We ran r²SCAN+rVV10//rev-vdW-DF2 on Ru–acac bond cleavage in Ru(acac)2 adsorbed on Ru(10-11) yielding surface-bound Ru(acac) and acac fragments (acac: acetylacetonate) (remark: the same calculation in rev-vdW-DF2 missed its lab check; no saddle, and the path may rise further) and found that its energy barrier of the proposed pathway from the adsorbed reactant is 1.26 eV.
We ran r²SCAN with semicore states on a Zn atom (bonded to 5 O at 2.03 to 2.35 Å) in InGaZnO4 in the amorphous phase (pristine, quenched model 5) (remark: such values missed their lab check; a learned potential made the glass) and found that its C_Q (e²qQ/h) of ⁶⁷Zn is -8.9 MHz.
When F at the Σ5 (210)[001] symmetric tilt grain boundary in bcc Mo (substituting for Mo, 1.13 solute atoms per nm²) is calculated with r²SCAN + Landauer transport (remark: this method missed its lab check on pure metals' clean boundaries; may not be converged), the solute contribution to the specific grain boundary resistance is -0.079 fΩ m², the areal resistance is 0.867 fΩ m², the average probability of electron reflection is 51.2 % and the area-normalised Landauer conductance, G/A is 0.5911 ×10¹⁵ S/m².
We ran r²SCAN+rVV10 on Mo(NMe2)4 adsorbed on bare θ-TaN(0001), ending in Ta (coverage 1.12 per nm², reacted: split into MoC6H18N3 (on Ta) and C2H6N (on Ta), 1 Mo-N bond opened) (remark: this method missed its lab check; the surface is metastable, as it has a lower form; other products may be lower) and found that its energy of reactive adsorption from the gas phase, negative for exothermic adsorption is -5.66 eV.
We ran rev-vdW-DF2 on a 5-layer stack of MoS2 in AbA BcB CaC BcB CaC stacking (bottom-up stacking notation, uppercase anions) (remark: not checked against measurements) and found that its interlayer spacing between layers 1 and 2 from the bottom (nearest atomic planes) is 3.019 angstrom, its interlayer spacing between layers 2 and 3 from the bottom (nearest atomic planes) is 3.017 angstrom, its interlayer spacing between layers 3 and 4 from the bottom (nearest atomic planes) is 3.018 angstrom and its interlayer spacing between layers 4 and 5 from the bottom (nearest atomic planes) is 3.020 angstrom.
When one sodium atom on an unsupported 1H-phase NbS2 monolayer with one sulfur vacancy on the upper side (deposited from above, final relaxed position, 47 atoms in the periodic sheet) is calculated with rev-vdW-DF2, the work function Φ from the vacuum level on the atom's side is 5.08 eV.
When the gas-phase DEA reaction Ga(GeH3)Cl2 + e⁻ → Ga(GeH3)Cl + Cl⁻ is calculated with ωB97M-V//ωB97X-D3(BJ) (remark: not checked against measurements), the 0 K thermochemical threshold energy is 0.64 eV.
We ran rev-vdW-DF2 on the sublimation of 1/2 Mo2Cl10(s) to MoCl5(g) (C2/m phase, molecular solid, 3 formula units in each primitive cell) (remark: this method missed its lab check on differences between like compounds; the crystal's electronic state is unsure; this functional's sublimation energies depend on the pseudopotentials) and found that its static-lattice sublimation energy is 100.3 kJ mol⁻¹ and its sublimation enthalpy ΔH_sub at 298 K is 95.6 kJ mol⁻¹.
When the gas-phase dissociative electron attachment e⁻ + BMe2(SMe) → BMe(SMe)⁻ + CH3 is calculated with ωB97M-V//ωB97X-D3(BJ) (remark: not checked against measurements), the 0 K thermochemical threshold energy is 3.88 eV.
We ran DFT-HSE06 on La-Ta co-doped m-HfO2 (P21/c), 12.5 cat% La and 12.5 cat% Ta (fully relaxed, single Hf24La4Ta4O64 SQS) (remark: not checked against measurements) and found that its average ion-clamped dielectric constant ε_∞ is 4.34.
We ran ωB97M-V/C-PCM//B3LYP-D4 on the aqueous Al–Sb oxidation reaction between Br2 and the Al(OH)2(H2O)–SbH2 molecular cluster model of AlSb (oxidation by a one-step mechanism, 1 mol dm⁻³ etchant, 3 explicit water molecules added) (remark: this method missed its lab check; the metal has fewer neighbors than in many solids, so may react far more easily than its film; the metal may hold too few waters; ωB97M-V's barriers on metals are below measured ones) and found that its ΔG‡ at 25 °C (maximum rise in G from the reactants or any prior minimum) is 29.2 kJ mol⁻¹ and its per-bond log10 TST rate (rate in s⁻¹) for 1 M etchant at T = 25 °C is 7.7.
When an N atom (bonded to 2 C and Hf, and to Ir of the surface; one of 2 alike) of intact adsorbed Hf(NMe2)4 on Ir(111) with a quarter monolayer of O adsorbed at fcc hollows in a (2×2) pattern (at a coverage of 0.98/nm²) is calculated with r²SCAN ΔSCF on r²SCAN+rVV10 geometries (remark: not checked against measurements), the work-function-corrected N 1s BE shift (adsorbate-free surface Φ added) relative to N bonded to 2 C and Hf in gas-phase TDMAHf is 0.51 eV, the initial-state shift ΔE_init(N 1s) relative to N bonded to 2 C and Hf in a free Hf(NMe2)4 molecule, corrected by adding the work function of the slab without adsorbate is 3.01 eV and the final-state (screening) part of the N 1s shift (relative to N bonded to 2 C and Hf in gaseous Hf(NMe2)4, after adding the adsorbate-free surface's work function) is -2.50 eV.
We ran r²SCAN+rVV10 on rev-vdW-DF2 geometries on an ordered monolayer of the thiol C11H22S (R-SH → RS* + H*, R = undec-10-enyl, H* on a surface anion) on adsorbate-free monoclinic WO3(001) surface (1.84 × 10¹⁴ molecules/cm², 1 per cell) (remark: not checked against measurements; protons moved, so the layer isn't quite the equation's product) and found that its ΔE_rxn per molecule (vs uncoated surface + gas, negative if favourable) is -1.76 eV.
When wurtzite Al0.75Sc0.25N with Hf on 6.25% of the cation sites and compensating vacancies on 2.08% of the cation sites ((0001) film at +1% biaxial strain, one quasi-random Al32Sc12Hf3N48 cell) is calculated with DFT (LDA) (remark: not checked against measurements), the open-circuit longitudinal sound velocity along the c axis is 7.91 km s⁻¹.
When the reaction [YCl(H2O)7]²⁺(aq) + Cl⁻(aq) ⇌ [YCl2(H2O)6]⁺(aq) + H2O is calculated with DLPNO-CCSD(T)/CBS//B3LYP-D4 plus ωB97M-V/SMD solvation with no outer waters (remark: the same calculation in ωB97M-V/SMD missed its lab check; the method's mean absolute error on like measurements is 9.5 log units), the log K for binding at 25 °C is 6.2.
We ran CCSD(T)//ωB97X-D3(BJ) on the gas-phase ion-pair formation e⁻ + ScEtCl2 → ScCl2⁻ + C2H5⁺ + e⁻ (remark: not checked against measurements; spin-contaminated) and found that its 0 K thermochemical threshold energy is 9.57 eV.
We ran HSE06 ΔSCF on r²SCAN geometries on a Zn atom (neighbours O at 1.89, 1.94, 2.03 and 2.12 Å; nearest metal Zn at 2.99 Å) in amorphous In-Ga-Zn oxide (In:Ga:Zn = 4:2:3) (defect-free, quenched sample 3) (remark: not checked against measurements; a learned potential made the glass) and found that its Zn 2p core-level shift (CLS) from the mean Zn binding energy in the pristine film is -0.10 eV.
We ran one-shot HSE06 on r²SCAN+rVV10 orbitals and geometries on a free-standing (112) film of 6 cation layers cut from anatase (I41/amd) TiO2 (with 3 HF taken up on each face per 29 Å² cell) (remark: not checked against measurements; some molecules are loosely bound and turn easily; sensitive to the arrangement of H; the k-mesh can miss a band edge) and found that its E_vac − E_VBM averaged over both surfaces is 8.82 eV.
When interstitial N in monoclinic ZrO2 (space group P21/c) (charge -1, at a 3-fold site of O, C1 symmetry, local vibrational mode: the only one, mainly a stretch of O-N) is calculated with RPBE at r²SCAN's lattice (remark: its lab check passed, but had no case like this; the structure may be metastable in r2SCAN), the harmonic vibrational frequency is 869 cm⁻¹.
We ran DFT-r2SCAN on an O dopant on a C site paired with a P dopant on a Si site in 4H-SiC (4H phase, q = +1, Si and C lattice sites with 4 Si–C distances of 1.88–1.89 Å and 4 C–Si distances of 1.88–1.90 Å, respectively) (remark: such values missed their lab check) and found that its initial-state chemical shift of the Si 2p binding energy with respect to the defect-free host, averaged over 2 atoms located 3.3 Å from the center of the defect is 0.43 eV, its initial-state chemical shift of the C 1s binding energy with respect to the defect-free host, averaged over 2 atoms located 3.5 Å from the center of the defect is 0.40 eV, its initial-state chemical shift of the C 1s binding energy with respect to the defect-free host, averaged over 2 atoms located 3.7 Å from the center of the defect is 0.29 eV and its initial-state chemical shift of the Si 2p binding energy with respect to the defect-free host, averaged over 2 atoms located 4.2 Å from the center of the defect is 0.15 eV.
We ran harmonic transition-state theory on RPBE//rev-vdW-DF2 on SiFN(CH3)2* → N(CH3)2* + SiF* on Ni/Si-terminated NiSi(111) (remark: the surface itself rearranges) and found that its log10 of the forward rate constant in s⁻¹ at 200 °C is 8.1, its log10 of the forward rate constant in s⁻¹ at 300 °C is 9.0 and its log10 of the forward rate constant in s⁻¹ at 400 °C is 9.7.
When Hf(OMe)4 adsorbed on bare α-MoO3(010) (adsorbed without dissociation, 0.77/nm²) is calculated with r²SCAN+rVV10, the Q_Bader(adsorbate), net is 0.08 e and the ΔE_vac on adsorption is -0.49 eV.
When an O atom (bonded to 2 In and 1 Ga; 2.75 Å from the defect) at interstitial H (charge -1; as a hydroxyl; nearest metals Ga at 2.4 Å, In at 2.6 Å, In at 2.7 Å, In at 3.2 Å and In at 3.2 Å) in amorphous In-Ga-Zn oxide (In:Ga:Zn = 2:2:1) is calculated with DFT-r2SCAN (remark: such values missed their lab check; a learned potential made the glass; metals trap two of the electrons, and in HSE06 such forms are almost never as stable as charge +1; includes a lasting rearrangement of the glass), the ¹⁷O NMR quadrupolar coupling parameter C_Q is 4.24 MHz and the EFG asymmetry parameter η is 0.30.
When an Al dopant on a Hf site paired with a N dopant on an O site in monoclinic HfO2 (C1-symmetric defect at the 3-fold O site, q = +2) is calculated with RPBE at r²SCAN's lattice, the mean N–O distance (defect N to 2 O neighbours) is 1.456 angstrom.
When the amorphous phase of Al2Ti (melted and then quenched) is calculated with DFT-PBEsol (remark: a learned potential made the glass), the density (ρ) is 3.45 g/cm³ and the volume change from the Cmmm crystal with as many atoms (uncertain by 0.5 points or more) is 5 %.
When layered hexagonal (held flat) GaN with Gd on 8.33% of the cation sites (clamped to the wurtzite phase's (0001) plane at -1% biaxial strain, one quasi-random Ga44Gd4N48 cell) is calculated with DFT-PBEsol (remark: not checked against measurements), the relative energy with respect to the wurtzite film is 528.2 meV per formula unit.
We ran HSE06 on r²SCAN+rVV10 geometries on the 2-cation-layer free-standing (10-10) slab of hexagonal wurtzite AlN (P63mc) (clean slab) (remark: this method missed its lab check; it may have no barrier to the lower form; only metastable; the k-mesh can miss a band edge) and found that its ionisation energy from the bulk band edge (mean of both faces) is 6.69 eV.
We ran CCSD(T)//ωB97X-D3(BJ) on electron-attachment-induced dissociation of gaseous ClO into Cl⁻ and a neutral oxygen atom (remark: not checked against measurements) and found that its 0 K thermochemical threshold energy is -0.92 eV.
When the reaction N-H* + N-Hf(NH2)3* → (N)2Hf(NH2)2* + NH3 (condensation; following N-H* + HfCl4 → N-HfCl3* + HCl and then N-HfCl3* + NH3 → N-HfCl2(NH2)* + HCl and then N-HfCl2(NH2)* + NH3 → N-HfCl(NH2)2* + HCl and then N-HfCl(NH2)2* + NH3 → N-Hf(NH2)3* + HCl; the grafted Hf is bonded to one N and two NH2 of the surface) on β-Si3N4(0001) terminated with 6.0 NH2 and 6.0 NH groups per nm² (1.50 nm² supercell) is calculated with transition-state theory on HSE06-D3(BJ)//r²SCAN+rVV10 (remark: not checked against measurements), the log₁₀ of the first-order rate constant for barrier crossing at 100 °C, in s⁻¹ is 10.1, the log₁₀ of the first-order rate constant for barrier crossing at 200 °C, in s⁻¹ is 10.7, the log₁₀ of the first-order rate constant for barrier crossing at 300 °C, in s⁻¹ is 11.1 and the log₁₀ of the first-order rate constant for barrier crossing at 400 °C, in s⁻¹ is 11.4.
We ran r²SCAN+rVV10 on rescaled rev-vdW-DF2 geometries on Ti substituting for one Al atom at a depth of 2.7 Å in Al-terminated γ-TiAl(110) (indices given with respect to the four-atom unit cell) (remark: the same calculation in rev-vdW-DF2 missed its lab check on pure metals; the slab may have a lower magnetic state) and found that its Ti_Al defect formation energy with chemical potentials from solid Ti and solid Al is 1.13 eV and its segregation energy relative to the equivalent site 5.5 Å below the surface (negative if this site is favored) is 0.02 eV.
When the gas-phase reaction SnMe2Cl2 → SnMeCl2 + Me is calculated with PBE0-D3(BJ), the BDE_298 is 276.2 kJ mol⁻¹ and the ΔS of reaction at T = 298 K and p = 1 bar is 162 J/(mol K).
We ran r²SCAN+rVV10 on the reaction Si-CH3 + HF → Si-F + CH4 of one molecule with one Si-CH3 bond in hydrogenated amorphous SiCN with 39 atomic percent hydrogen (simulated as Si36N22C28H54) (activated complex formed at one 1.87 Å bond taken as typical, where the attacked silicon bonds to 2 N and 2 C and the departing carbon to 3 H and 1 Si, making angles of 107°, 111° and 115° with the bond) (remark: the glass is a bond-switching model) and found that its imaginary frequency ν‡ with the rest of the glass network frozen is 692 cm⁻¹, its internuclear distance r between the attacked silicon and the leaving carbon is 2.18 angstrom, its Si···F separation of the attacked centre and the guest molecule's F is 2.17 angstrom, its interatomic distance between the reacting molecule's F and the migrating H is 1.22 angstrom and its leaving C–transferred H separation is 1.30 angstrom.